C14 TaMn2 by r2SCAN meta-GGA → shear modulus 115 GPa, Young's modulus 262 GPa
YNbN2 [P63/mmc] by r2SCAN meta-GGA → formation energy -1.7 eV/atom
LiMg6 [P63/m, No. 176] by r2SCAN meta-GGA → density 1.64 g/cm³, energy above competing phases 3 meV/atom, cohesive energy 1.71 eV/atom, states at Fermi level 0.31 per eV per atom
B2 cobalt monoaluminide [Pm-3m, No. 221] by r2SCAN, from the Fermi surface → mean plasma frequency 4.28 eV